formula, space group, case, method, remark, result
Ag2RhMg6, P-3m1, "(0001)-oriented surface, 8.7 Å film", BEEF-vdW, doubtful, mean density of states in a window of roughly ±0.2 eV centred on EF 0.502 states/eV per atom
Zn2CaSi2, I4/mmm, "(100)-oriented surface, 4.2 Å film", LDA, doubtful: it includes the strain energy of another functional's geometry, surface energy 1.1 J/m^2